At the r2SCAN+U level, Tl4Cu6O5 [#159] shows a formation enthalpy of -0.59 eV atom⁻¹.
According to r2SCAN, NaLi2Zr3Se4S2 [#70] has a formation enthalpy of -1.54 eV atom⁻¹.
At the HSE06 level, HgP4 [#166] shows an n-type Fermi surface complexity factor Nv*K* from HSE06 of 9.8, a me* (HSE06, lightest direction) of 0.06 m0, a maximum eigenvalue of the electron effective mass tensor at the HSE06 level of 0.43 m0, a smallest HSE06-calculated vertical energy difference between the electron band and the next band near the CB edge of 0.73 eV, an assured n-type complexity factor calculated with the HSE06 hybrid functional of 9.8 and an assured HSE06 electron DOS effective mass of 0.39 m0.
According to Boltzmann equation in r2SCAN+rVV10, SrSe3 [P-421m] (temperature: 300) has an average lattice thermal conductivity at 300 K from the Boltzmann transport equation with r2SCAN of 1.14 W/(m·K), a lowest directional κL at 300 K (r2SCAN, phonon BTE) of 1.13 W/(m·K), a lattice thermal conductivity anisotropy ratio κ_max/κ_min at 300 K (BTE, r2SCAN) of 1.02, a r2SCAN+vdW average phonon linewidth-to-frequency ratio at 300 K of 3.4 % and a wave-like tunneling fraction of the lattice thermal conductivity at 300 K from r2SCAN with van der Waals corrections of 11 %.
At the r2SCAN level, a (01-15) slab of MnFeTi2O6 [#146] shows a surface energy of 1.19 J/m^2.
At the r2SCAN level, Li5Cu3Hf2Ti2O12 [#5] shows an elastic shear modulus of 48 GPa and an E of 122 GPa.
At the PBEsol level, LiTi4N5 [I4/m] shows a mass density of 4.92 g/cm³, an energy above the lowest-energy combination of other phases of -2 meV/atom and a density of states at the Fermi level of 0.26 per eV per atom.
According to r2SCAN, Mg2NiGa [#194] has an elastic shear modulus of 48 GPa and an E of 119 GPa.